{"compound": "tetragonal AlCo2Nb2", "space_group": "P4/mbm, #127", "method": "DFT-r2SCAN", "Im ε_inter at ħω = 0.5 eV": 80, "Im ε_inter at ħω = 0.75 eV": 47, "Im ε_inter at ħω = 1 eV": 34, "Im ε_inter at ħω = 1.25 eV": 33, "Im ε_inter at ħω = 1.5 eV": 36, "Im ε_inter at ħω = 2 eV": 35}
{"compound": "cubic AlLa12Ni6", "space_group": "Im-3, #204", "method": "DFT-r2SCAN", "Im ε_inter at ħω = 0.5 eV": 79, "Im ε_inter at ħω = 0.75 eV": 63, "Im ε_inter at ħω = 1 eV": 54, "Im ε_inter at ħω = 1.25 eV": 38, "Im ε_inter at ħω = 1.5 eV": 27, "Im ε_inter at ħω = 2 eV": 17}
{"compound": "monoclinic Au8CuIn2", "space_group": "C2/m, #12", "method": "DFT-r2SCAN", "Im ε_inter at ħω = 0.5 eV": 99, "Im ε_inter at ħω = 0.75 eV": 53, "Im ε_inter at ħω = 1 eV": 30, "Im ε_inter at ħω = 1.25 eV": 17, "Im ε_inter at ħω = 1.5 eV": 11, "Im ε_inter at ħω = 2 eV": 9.2}
{"compound": "monoclinic Al7Rh2Zn2", "space_group": "C2/m, #12", "method": "DFT-r2SCAN", "Im ε_inter at ħω = 0.5 eV": 62, "Im ε_inter at ħω = 0.75 eV": 46, "Im ε_inter at ħω = 1 eV": 46, "Im ε_inter at ħω = 1.25 eV": 44, "Im ε_inter at ħω = 1.5 eV": 37, "Im ε_inter at ħω = 2 eV": 30}